Computed values

crystal	symmetry	functional	remark	mixing energy relative to PtS and PtTe in the P42/mmc structure [meV per atom]
Pt$_4$Te$_3$S	#121	PBEsol	doubtful: the cell and its end members may not have kept one structure	67.30